Q: What does sX-LDA give for monoclinic ordered BiGaTe1.5S1.5 (space group Pm) (on the lattice of Bi2In2Te3S3)?
A: The computed direct band gap is 0.670 eV.